First-principles data

F on Se's site in CuHgSeBr (Pmma) (in equilibrium with the phases into which the crystal would decompose) was studied in r²SCAN+rVV10 with HSE06 band edges, where its ΔH_f (E_F = E_VBM + E_g/2) equals 1.13 eV.